With RPBE//rev-vdW-DF2, we obtain for CH3NC(CH3)(O)O* dissociation into CH3C(O)O* and CH3N* on Cu(111) (remark: not checked against measurements) a reaction energy E_rxn, non-interacting separate adsorbates of -1.77 eV. Calculations on the SiCl3I(a) → SiCl3(a) + I(a) step on the C49-TiSi2(021) slab terminated by Si (bulk cell with a < c < b) with r²SCAN+rVV10//rev-vdW-DF2 (remark: not checked against measurements) yield a reaction energy E_rxn, non-interacting separate adsorbates of -1.60 eV. Calculations on the fragmentation of surface-bound CCCCC into surface-bound CCCC and a carbon adatom on the nickel-terminated (100) face of delta-Ni2Si (axes chosen so that b < a < c) with rev-vdW-DF2 (remark: not checked against measurements) yield a reaction energy E_rxn, non-interacting separate adsorbates of 0.61 eV. Calculations on the reaction [C5H7O2]* + Ru(tmm)(CO)3 → [C5H7O2]Ru(tmm)(CO)2* + CO (Ru(tmm)(CO)3 = tricarbonyl(trimethylenemethane)ruthenium) at a full inhibitor layer of acetylacetone (enol) (bound by Hacac + OH* → C5H7O2* + H2O; 3.6 per nm²) on OH-terminated amorphous Al2O3 (7.2 OH nm⁻²) (in-plane cell area 1.11 nm²) with ωB97M-V//r²SCAN+rVV10 (remark: not checked against measurements; one patch of a glass that a learned potential made; the slab has a lower form) yield a reaction energy to the adsorbed products, relative to the separated reactants of 0.76 eV and a ΔE_rxn (separated reactants → separated products) of 0.78 eV. With optB88-vdW//rev-vdW-DF2, we obtain for Co–ligand bond scission in Co(CH3N(CH3)CH2CHN(CH3)CH3)* forming Co* and CH3N(CH3)CH2CHN(CH3)CH3* on CoSi2(111) with Si termination (remark: this method puts whole depositions too far uphill) a reaction energy E_rxn, non-interacting separate adsorbates of 0.32 eV. Calculations on the reaction O-H* + MoCl5 → O-MoCl4* + HCl at a full inhibitor layer of trimethoxy(propyl)silane (bound by Si(nPr)(OMe)3 + H* → SiC5H13O2* + CH4O; 2.0 per nm²) on OH-terminated amorphous TiO2 (4.1 OH nm⁻²) (in-plane cell area 1.46 nm²) with rev-vdW-DF2//r²SCAN+rVV10 (remark: not checked against measurements; one patch of a glass that a learned potential made; the separated products may be too high) yield a ΔE_rxn (separated reactants → separated products) of 0.15 eV. With RPBE//rev-vdW-DF2, we obtain for the conversion of adsorbed Mo(NH)Cl2 to adsorbed Mo(HCl)NCl on Mo/N-terminated β-Mo2N(001) (remark: this method puts whole depositions too far uphill) a reaction energy E_rxn, non-interacting separate adsorbates of 1.47 eV. With optB88-vdW//rev-vdW-DF2, we obtain for the decomposition of surface-bound SiHCl3 to surface-bound SiHCl2 and chlorine adatom on Mo(110) (remark: not checked against measurements) a reaction energy E_rxn, non-interacting separate adsorbates of -2.72 eV. Calculations on the reaction Si-O + NH3 → Si-NH2 + H-O of one molecule with one Si-O bond in vitreous SiO2 (for one representative 1.63 Å Si–O bond, attacked Si coordinated by 4 O, leaving O by 2 Si, Si–O–Si angle 126°) with rev-vdW-DF2 on r²SCAN+rVV10 geometries (remark: the same calculation in r2SCAN+rVV10 missed its lab check on reaction energies; a learned potential made the glass) yield an energy of the product minus that of the free molecule plus the empty glass of 0.92 eV. Calculations on the surface reaction CH4(a) → CH3(a) + H(a) on the Si termination of TiSi(210) (unit cell axes b < c < a) with optB88-vdW//rev-vdW-DF2 (remark: not checked against measurements) yield a reaction energy E_rxn, non-interacting separate adsorbates of 0.48 eV. With rev-vdW-DF2, we obtain for the reaction Zn(C2H5)(hfac)* → Zn(hfac)* + C2H5* on Ir(111) (hfac: hexafluoroacetylacetonate) (remark: this method puts whole depositions too far uphill) a reaction energy E_rxn, non-interacting separate adsorbates of -0.32 eV. With r²SCAN+rVV10//rev-vdW-DF2, we obtain for the bond-breaking step CH3OH* → CH2OH* + H* on chlorine-precovered rhodium (111), 6.0 Cl nm⁻² (slab cell with a surface area of 1.01 nm²) (remark: not checked against measurements; the slab's lower magnetic state isn't used) a reaction energy E_rxn, non-interacting separate adsorbates of 0.15 eV. With optB88-vdW//rev-vdW-DF2, we obtain for the reaction Ni(EtCp)2* → Ni(cyclo[C(CHCH3)CHCHCHCH])(EtCp)* + H* on Al/Ni-terminated NiAl(110) (remark: this method puts whole depositions too far uphill) a reaction energy E_rxn, non-interacting separate adsorbates of -0.17 eV. With r²SCAN+rVV10//rev-vdW-DF2, we obtain for surface decomposition of CH3C(C)CH2* to CH3C(C)CH* + H* on the Al termination of Al3Ti(110) (remark: not checked against measurements) a reaction energy E_rxn, non-interacting separate adsorbates of 0.07 eV. With ωB97M-V//r²SCAN+rVV10 with a CCSD(T) cluster correction, we obtain for the etch step (*Si)SiHF2 → *SiF + SiHF(g) (SiHF leaving) on Si(111), with one H on each top Si atom (1.15 nm² cell) (remark: r2SCAN+rVV10 missed its lab check on desorption) a reaction energy to the separated products of 2.75 eV. With RPBE//rev-vdW-DF2, we obtain for loss of one H atom from adsorbed CH3CHCHC(CH3)O to the surface, forming CH3CCHC(CH3)O* and H*, on Al-terminated CuAl2(001) (θ phase) (remark: not checked against measurements) a reaction energy E_rxn, non-interacting separate adsorbates of 0.28 eV. Calculations on the splitting of Ru(acac)2 adsorbed on Ru(0001) into surface-bound Ru(CH3C(O)CHC(CH2)O)(acac) and one H adatom (acac: acetylacetonate) with rev-vdW-DF2 (remark: this method puts whole depositions too far uphill) yield a reaction energy E_rxn, non-interacting separate adsorbates of -0.67 eV. With r²SCAN+rVV10//rev-vdW-DF2, we obtain for the reaction CH2NH2* → CH2NH* + H* on Si-terminated HfSi(210) (axes b < c < a) (remark: not checked against measurements) a reaction energy E_rxn, non-interacting separate adsorbates of -0.19 eV. With RPBE//rev-vdW-DF2, we obtain for the reaction Al(N(CH3)2)(iPr-amd)* → Al(iPr-amd)* + N(CH3)2* on Al/Co-terminated CoAl(110) (iPr-amd: N,N'-diisopropylacetamidinate) (remark: this method puts whole depositions too far uphill) a reaction energy E_rxn, non-interacting separate adsorbates of 0.12 eV. With optB88-vdW//r²SCAN+rVV10, we obtain for the reaction O-[C3H9Si]* + MoCl5 → O-MoCl4* + [C3H9Si]Cl at a full inhibitor layer of (dimethylamino)trimethylsilane (bound by SiMe3(NMe2) + H* → SiC3H9* + C2H7N; 2.5 per nm²) on amorphous RuO2 film on Ru(0001) bearing 3.8 OH/nm² (model of the native oxide on Ru) (in-plane cell area 1.57 nm²) (remark: not checked against measurements; its electronic state is in doubt; one patch of a glass that a learned potential made; other bonds change too) a reaction energy to the adsorbed products, relative to the separated reactants of -1.61 eV and a ΔE_rxn (separated reactants → separated products) of -1.19 eV. Calculations on the reaction BBB* → B2* + B* on Si-terminated TaSi2(10-12) with RPBE//rev-vdW-DF2 (remark: not checked against measurements; the surface itself rearranges) yield a reaction energy E_rxn, non-interacting separate adsorbates of -0.03 eV. With RPBE//rev-vdW-DF2, we obtain for CH3OH* → CH2OH* + H* on the Si-terminated (10-11) surface of hexagonal MoSi2 (remark: not checked against measurements; the surface itself rearranges) a reaction energy E_rxn, non-interacting separate adsorbates of 0.03 eV. Calculations on the reaction B-O + HF → B-F + H-O of one molecule with one B-O bond in BPSG with an atomic ratio B:P:Si = 3:2:14 (modeled as Si28B6P4O75) (for one 1.36 Å B–O bond chosen for a low-energy transition state, attacked B bonded to 3 O, leaving O bonded to 1 B and 1 Si with a bond angle of 139°) with rev-vdW-DF2 on r²SCAN+rVV10 geometries (remark: the same calculation in r2SCAN+rVV10 missed its lab check on reaction energies; the glass is a bond-switching model; the attacked bond doesn't fully break) yield an energy of the product minus that of the free molecule plus the empty glass of -0.19 eV. With RPBE//rev-vdW-DF2, we obtain for the surface reaction Al(CH3)3(ads) + RhCl3(ads) → Al(CH3)3Cl(ads) + RhCl2(ads) on Al/Rh-terminated RhAl(110) (remark: this method puts whole depositions too far uphill; a pose with a barely broken bond is lower) a reaction energy E_rxn, non-interacting separate adsorbates of -0.41 eV. With r²SCAN+rVV10, we obtain for the etch step (*C)3SiF + H(g) → Si-H-C, with the radical bridging the two atoms whose bond has parted (H• breaking the Si-C back bond, from the C side) on SiC (4H polytype, (0001) surface, each top Si singly F-terminated) (A_cell = 0.98 nm²) (remark: not checked against measurements; on the hexagonally stacked one of this polytype's two terraces) a reaction energy from separated reactants to product of 0.90 eV. With RPBE//rev-vdW-DF2, we obtain for the decomposition of chemisorbed or physisorbed SiH2F2 to surface-bound SiH2F and F on Co/Si-terminated CoSi(100) (remark: not checked against measurements) a reaction energy E_rxn, non-interacting separate adsorbates of 0.23 eV. Calculations on Hf(HBr)(NH)* formation from Hf(NH2)Br* on Hf/N-terminated HfN(100) with r²SCAN+rVV10//rev-vdW-DF2 (remark: this method puts whole depositions too far uphill; the program warned about an electronic state; a pose with a barely broken bond is lower) yield a reaction energy E_rxn, non-interacting separate adsorbates of 3.11 eV. Calculations on the reaction O-H* + Ru(EtCp)(dmpd) → O-Ru(EtCp)* + Hdmpd (Ru(EtCp)(dmpd) = (2,4-dimethylpentadienyl)(ethylcyclopentadienyl)ruthenium) on amorphous HfO2 with 6.7 OH per nm² (1.19 nm² cell) with HSE06-D3(BJ)//r²SCAN+rVV10 (remark: not checked against measurements; one patch of a glass that a learned potential made) yield a reaction energy to the adsorbed products, relative to the separated reactants of -0.68 eV, a ΔE_rxn (separated reactants → separated products) of 0.31 eV and a by-product desorption energy of 0.99 eV. With r²SCAN+rVV10, we obtain for the reaction Ge-H* + SiH2Cl2 → Ge-SiH2Cl* + HCl on Si0.5Ge0.5(100)-(2×1), with one H on each dimer atom (1.22 nm² cell) (remark: not checked against measurements; one random arrangement of the alloy) a reaction energy to the adsorbed products, relative to the separated reactants of 0.33 eV, a ΔE_rxn (separated reactants → separated products) of 0.53 eV and a by-product desorption energy of 0.20 eV. With RPBE//rev-vdW-DF2, we obtain for surface decomposition of Al(CH3)Cl* to Al(CH3)* + Cl* on the Al termination of Al3Ta(110) (remark: this method puts whole depositions too far uphill) a reaction energy E_rxn, non-interacting separate adsorbates of 0.39 eV. With optB88-vdW//rev-vdW-DF2, we obtain for the reaction Ta((CH3)3CN)(N(CH3)2)3(NH)* + H* → Ta((CH3)3CN)(N(CH3)2)2(NH)* + HN(CH3)2* on N-terminated ε-TaN(10-11) (remark: this method puts whole depositions too far uphill) a reaction energy E_rxn, non-interacting separate adsorbates of -0.54 eV. With HSE06-D3(BJ)//r²SCAN+rVV10, we obtain for the reaction As (adatom) + Si (top layer) → As (top layer) + Si (adatom) (an adatom's exchange into the top layer) on clean Si0.5Ge0.5(001)-2×1, strained to the lattice of Si (−2.0%) (2.36 nm² cell) (remark: not checked against measurements; one random arrangement of the alloy) an energy change of the reaction of 0.31 eV and an E_rxn to the product, at the best site located of -0.03 eV.